Computed values

1. monoclinic CoAg2Sn4 [C2/m]: r2SCAN average Co-site bond length (8 nearest neighbors) 2.651 Å